Calculated properties

[BEEF-vdW on rev-vdW-DF2 geometries] bare β-Ga2O3(010), ordered monolayer of the amine C18H39N (R-NH2 → RNH2*, R = octadecyl) (remark: not checked against measurements; the uncoated surface has a lower, rebuilt form; a small difference, which magnifies errors; at one density or more, includes a rearrangement of the surface): reaction energy per added molecule (on going from 1.46 to 2.91 per nm², negative if favourable) = -2.3 eV, reaction energy per added molecule (on going from 2.91 to 4.37 per nm², negative if favourable) = -1.9 eV
[optB88-vdW on rev-vdW-DF2 geometries] adsorbate-free GaN(10-10), ordered monolayer of the amine C6H7N (R-NH2 → RNH2*, R = phenyl) (remark: not checked against measurements; a small difference, which magnifies errors; at one density or more, protons moved, so the layer isn't quite the equation's product): reaction energy per added molecule (on going from 2.43 to 3.04 per nm², negative if favourable) = -3.4 eV, reaction energy per added molecule (on going from 3.04 to 4.06 per nm², negative if favourable) = -2.0 eV
[optB88-vdW on rev-vdW-DF2 geometries] unpassivated (110) face of rutile-structured TiO2, ordered monolayer of the phosphonic acid C11H26NO3P (R-PO(OH)2 → RPO3H* + H*, R = 11-aminoundecyl, H* on a surface anion) (remark: not checked against measurements; sensitive to the slab's thickness; a small difference, which magnifies errors; at one density or more, protons moved, so the layer isn't quite the equation's product): reaction energy per added molecule (on going from 2.61 to 3.49 per nm², negative if favourable) = -3.4 eV
[rev-vdW-DF2] bare (111)-oriented silver surface, ordered monolayer of the amine C18H39N (R-NH2 → RNH2*, R = octadecyl) (remark: not checked against measurements; a small difference, which magnifies errors; at one density or more, not every molecule is bonded to the surface): reaction energy per added molecule (on going from 3.97 to 4.63 per nm², negative if favourable) = -1.7 eV, reaction energy per added molecule (on going from 4.63 to 5.56 per nm², negative if favourable) = -2.5 eV
[optB88-vdW on rev-vdW-DF2 geometries] bare (111)-oriented iridium surface, ordered monolayer of the amine C8H19N (R-NH2 → RNH2*, R = octyl) (remark: not checked against measurements; a thicker slab probably binds a little more strongly; a small difference, which magnifies errors): reaction energy per added molecule (on going from 3.93 to 4.49 per nm², negative if favourable) = -0.7 eV, reaction energy per added molecule (on going from 4.49 to 5.24 per nm², negative if favourable) = -1.5 eV
[r²SCAN+rVV10 on rev-vdW-DF2 geometries] bare (111)-oriented nickel surface, ordered monolayer of the amine C8H19N (R-NH2 → RNH2*, R = octyl) (remark: not checked against measurements; a small difference, which magnifies errors): reaction energy per added molecule (on going from 3.85 to 4.81 per nm², negative if favourable) = -1.1 eV
[rev-vdW-DF2] unpassivated (110) face of rutile-structured SnO2, ordered monolayer of the amine C8H19N (R-NH2 → RNH2*, R = octyl) (remark: not checked against measurements; sensitive to the slab's thickness; a small difference, which magnifies errors): reaction energy per added molecule (on going from 2.33 to 3.11 per nm², negative if favourable) = -1.8 eV